First-principles data

At the DFT (r2SCAN) level, CuAg<sub>2</sub>Zn<sub>4</sub> (P1) shows an electrons per atom (filled shells, Cu 3d) of 9.8, a band centre from the Fermi level (filled shells, Cu 3d) of -3.33 eV, an electrons per atom (filled shells, Ag 4d) of 9.9, a band centre from the Fermi level (filled shells, Ag 4d) of -5.41 eV, an electrons per atom (filled shells, Zn 3d) of 10 and a band centre from the Fermi level (filled shells, Zn 3d) of -7.81 eV. At the DFT (r2SCAN) level, LaNiPdGa (P-6m2) shows an electrons per atom (filled shells, Pd 4d) of 9.2, a band centre from the Fermi level (filled shells, Pd 4d) of -3.63 eV, an electrons per atom (filled shells, Ga 4s) of 1.2, a band centre from the Fermi level (filled shells, Ga 4s) of -6.98 eV, an electrons per atom (filled shells, Ga 4p) of 2.3 and a band centre from the Fermi level (filled shells, Ga 4p) of -2.82 eV. According to DFT (r2SCAN), La<sub>2</sub>CuAgSi<sub>2</sub> (P-6m2) has an electrons per atom (filled shells, La 5d) of 2.0, a band centre from the Fermi level (filled shells, La 5d) of -2.58 eV, an electrons per atom (filled shells, La 4f) of 0.2, a band centre from the Fermi level (filled shells, La 4f) of -1.77 eV, an electrons per atom (filled shells, Cu 3d) of 9.7 and a band centre from the Fermi level (filled shells, Cu 3d) of -3.37 eV. At the r2SCAN+U level, UMo<sub>5</sub>O<sub>16</sub> (P2) shows an electrons per atom (filled shells, U 6d) of 1.4, a band centre from the valence band top (filled shells, U 6d) of -4.54 eV, an electrons per atom (filled shells, U 5f) of 2.4, a band centre from the valence band top (filled shells, U 5f) of -2.23 eV, an electrons per atom (filled shells, Mo 4d) of 3.4 and a band centre from the valence band top (filled shells, Mo 4d) of -5.02 eV. At the DFT (r2SCAN) level, FeCoAs<sub>6</sub> (C2/m) shows an electrons per atom (filled shells, Fe 3d) of 6.9, a band centre from the Fermi level (filled shells, Fe 3d) of -1.93 eV, an electrons per atom (filled shells, Co 3d) of 7.9, a band centre from the Fermi level (filled shells, Co 3d) of -1.89 eV, an electrons per atom (filled shells, As 4s) of 1.7 and a band centre from the Fermi level (filled shells, As 4s) of -10.95 eV. At the DFT (r2SCAN) level, Pt4AgBi (F-43m) shows an electrons per atom (filled shells, Pt 5d) of 9.0, a band centre from the Fermi level (filled shells, Pt 5d) of -3.17 eV, an electrons per atom (filled shells, Ag 4d) of 9.9, a band centre from the Fermi level (filled shells, Ag 4d) of -4.25 eV, an electrons per atom (filled shells, Bi 6s) of 2.0 and a band centre from the Fermi level (filled shells, Bi 6s) of -10.89 eV. According to r2SCAN+rVV10, C<sub>5</sub>H<sub>7</sub>I<sub>3</sub>N<sub>2</sub> (P-1) has an electrons per atom (filled shells, I 5p) of 5.2 and a band centre from the valence band top (filled shells, I 5p) of -1.41 eV. At the r2SCAN+rVV10 level, Ta2Te3 (C2/m) shows an electrons per atom (filled shells, Ta 5d) of 4.1, a band centre from the Fermi level (filled shells, Ta 5d) of -2.31 eV, an electrons per atom (filled shells, Te 5s) of 1.8, a band centre from the Fermi level (filled shells, Te 5s) of -11.47 eV, an electrons per atom (filled shells, Te 5p) of 4.2 and a band centre from the Fermi level (filled shells, Te 5p) of -3.20 eV. At the DFT (r2SCAN) level, Mg<sub>12</sub>Ga<sub>6</sub>Sn (R-3) shows an electrons per atom (filled shells, Ga 4s) of 1.6, a band centre from the Fermi level (filled shells, Ga 4s) of -5.93 eV, an electrons per atom (filled shells, Ga 4p) of 3.0, a band centre from the Fermi level (filled shells, Ga 4p) of -2.89 eV, an electrons per atom (filled shells, Sn 5s) of 1.8 and a band centre from the Fermi level (filled shells, Sn 5s) of -7.68 eV. At the DFT (r2SCAN) level, Ni<sub>14</sub>IrGe (Amm2) shows an electrons per atom (filled shells, Ge 4p) of 3.1 and a band centre from the Fermi level (filled shells, Ge 4p) of -5.30 eV. According to DFT (r2SCAN), BaIn2O4 (Pnma) has an electrons per atom (filled shells, O 2p) of 5.1 and a band centre from the valence band top (filled shells, O 2p) of -1.50 eV. According to DFT (r2SCAN), lanthanum tungsten nitride (LaWN<sub>3</sub>) (Amm2) has an electrons per atom (filled shells, La 5d) of 1.2, a band centre from the Fermi level (filled shells, La 5d) of -3.36 eV, an electrons per atom (filled shells, La 4f) of 0.2, a band centre from the Fermi level (filled shells, La 4f) of -2.05 eV, an electrons per atom (filled shells, W 5d) of 3.4 and a band centre from the Fermi level (filled shells, W 5d) of -4.54 eV. At the r2SCAN+U+rVV10 level, BiCrO<sub>4</sub> (P2/c) shows an electrons per atom (filled shells, Bi 6s) of 1.7, a band centre from the Fermi level (filled shells, Bi 6s) of -9.29 eV, an electrons per atom (filled shells, Bi 6p) of 1.2, a band centre from the Fermi level (filled shells, Bi 6p) of -5.65 eV, an electrons per atom (filled shells, Cr 3d) of 3.9 and a band centre from the Fermi level (filled shells, Cr 3d) of -5.13 eV. At the r2SCAN+rVV10 level, C<sub>7</sub>H<sub>2</sub>NBr<sub>2</sub>Cl (P2<sub>1</sub>/m) shows an electrons per atom (filled shells, C 2p) of 2.6, a band centre from the valence band top (filled shells, C 2p) of -5.01 eV, an electrons per atom (filled shells, H 1s) of 0.7, a band centre from the valence band top (filled shells, H 1s) of -5.99 eV, an electrons per atom (filled shells, N 2p) of 3.5 and a band centre from the valence band top (filled shells, N 2p) of -3.09 eV. According to DFT (r2SCAN), LaPd<sub>2</sub>Al<sub>4</sub>Si (P4/nmm) has an electrons per atom (filled shells, Al 3p) of 2.0, a band centre from the Fermi level (filled shells, Al 3p) of -3.42 eV, an electrons per atom (filled shells, Si 3p) of 3.0 and a band centre from the Fermi level (filled shells, Si 3p) of -2.99 eV. According to DFT (r2SCAN), MnNi<sub>5</sub> (Amm2) has an electrons per atom (filled shells, Mn 3d) of 5.7, a band centre from the Fermi level (filled shells, Mn 3d) of -2.62 eV, an electrons per atom (filled shells, Ni 3d) of 8.8 and a band centre from the Fermi level (filled shells, Ni 3d) of -2.27 eV. At the DFT (r2SCAN) level, Ti<sub>4</sub>InC<sub>2</sub>S (P-6m2) shows an electrons per atom (filled shells, Ti 3d) of 2.8, a band centre from the Fermi level (filled shells, Ti 3d) of -2.66 eV, an electrons per atom (filled shells, In 5s) of 1.2, a band centre from the Fermi level (filled shells, In 5s) of -5.41 eV, an electrons per atom (filled shells, In 5p) of 2.3 and a band centre from the Fermi level (filled shells, In 5p) of -2.75 eV. At the DFT (r2SCAN) level, Pd<sub>5</sub>HgAs (P4/mmm) shows an electrons per atom (filled shells, As 4p) of 3.4 and a band centre from the Fermi level (filled shells, As 4p) of -4.86 eV. According to r2SCAN+rVV10, Ti<sub>5</sub>Te<sub>6</sub>Se<sub>2</sub> (C2/m) has an electrons per atom (filled shells, Ti 3d) of 2.8, a band centre from the Fermi level (filled shells, Ti 3d) of -2.28 eV, an electrons per atom (filled shells, Te 5s) of 1.8, a band centre from the Fermi level (filled shells, Te 5s) of -11.54 eV, an electrons per atom (filled shells, Te 5p) of 4.4 and a band centre from the Fermi level (filled shells, Te 5p) of -3.18 eV. At the r2SCAN+rVV10 level, K2Cu2HgCl6 (C2/m) shows an electrons per atom (filled shells, Cl 3p) of 5.6 and a band centre from the valence band top (filled shells, Cl 3p) of -3.63 eV. At the r2SCAN+rVV10 level, C5H9N3 (P21/c) shows an electrons per atom (filled shells, C 2p) of 2.7, a band centre from the valence band top (filled shells, C 2p) of -5.76 eV, an electrons per atom (filled shells, H 1s) of 0.7, a band centre from the valence band top (filled shells, H 1s) of -6.10 eV, an electrons per atom (filled shells, N 2p) of 3.7 and a band centre from the valence band top (filled shells, N 2p) of -4.40 eV. According to r2SCAN+rVV10, TaS<sub>5</sub> (P2<sub>1</sub>/m) has an electrons per atom (filled shells, Ta 5d) of 3.7, an electrons per atom (filled shells, S 3p) of 4.2 and a band centre from the Fermi level (filled shells, S 3p) of -4.34 eV. At the DFT (r2SCAN) level, La3Pt4As4 (Immm) shows an electrons per atom (filled shells, As 4s) of 1.5, a band centre from the Fermi level (filled shells, As 4s) of -11.95 eV, an electrons per atom (filled shells, As 4p) of 3.6 and a band centre from the Fermi level (filled shells, As 4p) of -4.21 eV. According to DFT (r2SCAN), Y<sub>2</sub>NiGe<sub>4</sub> (Amm2) has an electrons per atom (filled shells, Ge 4p) of 2.8 and a band centre from the Fermi level (filled shells, Ge 4p) of -3.14 eV.